DFT results

tetragonal KBaOsO4 (I4mm, no. 107) / DFT-r2SCAN / modulus of the barium nuclear quadrupole coupling e²Qq/h: 4.15 MHz / highest-frequency Ba NQR line: 2.08 MHz
orthorhombic Mg2Rh5Ge (Pbam, no. 55) / DFT-r2SCAN / modulus of the germanium nuclear quadrupole coupling e²Qq/h: 18.4 MHz / highest-frequency Ge NQR line: 3.03 MHz
cubic Sc4Ru7Ge6 (Im-3m, no. 229) / DFT-r2SCAN / modulus of the germanium nuclear quadrupole coupling e²Qq/h: 4.60 MHz / highest-frequency Ge NQR line: 0.766 MHz
orthorhombic CdGaON (Pca21, no. 29) / DFT-r2SCAN / modulus of the nitrogen nuclear quadrupole coupling e²Qq/h: 0.120 MHz / highest-frequency N NQR line: 0.109 MHz
tetragonal BaPdAuAl2 (P4/nmm, no. 129) / DFT-r2SCAN / modulus of the palladium nuclear quadrupole coupling e²Qq/h: 167 MHz / highest-frequency Pd NQR line: 50.1 MHz
orthorhombic ScVP (Pnma, no. 62) / DFT-r2SCAN / modulus of the vanadium nuclear quadrupole coupling e²Qq/h: 3.05 MHz / highest-frequency V NQR line: 0.637 MHz / V_zz(P): -0.85 ×10²¹ V/m² / electric field gradient asymmetry η at the phosphorus nucleus: 0.65
hexagonal SrIr3Al2 (P6/mmm, no. 191) / DFT-r2SCAN / modulus of the aluminum nuclear quadrupole coupling e²Qq/h: 11.5 MHz / highest-frequency Al NQR line: 3.46 MHz
monoclinic SrBiCoRuO6 (Pc, no. 7) / r²SCAN+U / modulus of the bismuth nuclear quadrupole coupling e²Qq/h: 208 MHz / highest-frequency Bi NQR line: 34.1 MHz / V_zz(Co): 9.01 ×10²¹ V/m² / electric field gradient asymmetry η at the cobalt nucleus: 0.51 / modulus of the cobalt nuclear quadrupole coupling e²Qq/h: 91.5 MHz / highest-frequency Co NQR line: 19.1 MHz
monoclinic VOBrCl (C2, no. 5) / r²SCAN+U+rVV10 / modulus of the oxygen nuclear quadrupole coupling e²Qq/h: 0.798 MHz / highest-frequency O NQR line: 0.238 MHz / V_zz(Br): -26.0 ×10²¹ V/m² / electric field gradient asymmetry η at the bromine nucleus: 0.23 / modulus of the bromine nuclear quadrupole coupling e²Qq/h: 194 MHz / highest-frequency Br NQR line: 97.9 MHz
BaAl2Cl8 (P2/c) / r²SCAN+rVV10 / modulus of the aluminum nuclear quadrupole coupling e²Qq/h: 1.51 MHz / highest-frequency Al NQR line: 0.401 MHz
trigonal MgTiTeO6 (P-31c, no. 163) / DFT-r2SCAN / modulus of the titanium nuclear quadrupole coupling e²Qq/h: 16.7 MHz / highest-frequency Ti NQR line: 3.59 MHz / V_zz(Te): 2.09 ×10²¹ V/m² / electric field gradient asymmetry η at the tellurium nucleus: 0.00 / V_zz(O): 9.53 ×10²¹ V/m² / electric field gradient asymmetry η at the oxygen nucleus: 0.51
Ba5OS4 (I4) / r²SCAN+rVV10 / modulus of the sulfur nuclear quadrupole coupling e²Qq/h: 1.94 MHz / highest-frequency S NQR line: 0.986 MHz
tetragonal Am2Ti2O5S2 (I4/mmm, no. 139) / DFT-r2SCAN / modulus of the sulfur nuclear quadrupole coupling e²Qq/h: 0.642 MHz / highest-frequency S NQR line: 0.321 MHz
tetragonal CaIr2Zn2B (P4/mmm, no. 123) / DFT-r2SCAN / modulus of the zinc nuclear quadrupole coupling e²Qq/h: 18.3 MHz / highest-frequency Zn NQR line: 5.48 MHz / V_zz(B): 2.12 ×10²¹ V/m² / electric field gradient asymmetry η at the boron nucleus: 0.00 / modulus of the boron nuclear quadrupole coupling e²Qq/h: 2.08 MHz / highest-frequency B NQR line: 1.04 MHz
orthorhombic NiPt2B (Pnma, no. 62) / DFT-r2SCAN / modulus of the boron nuclear quadrupole coupling e²Qq/h: 0.560 MHz / highest-frequency B NQR line: 0.285 MHz
Ba2MgAu7 (P-4m2) / DFT-r2SCAN / modulus of the magnesium nuclear quadrupole coupling e²Qq/h: 2.03 MHz / highest-frequency Mg NQR line: 0.610 MHz